Calculated properties

| Formula | Symmetry | Theory | Theoretical band gap [eV] |
|---|---|---|---|
| Fe8Co2Ga intermetallic | C2/m | r²SCAN | 0.0 |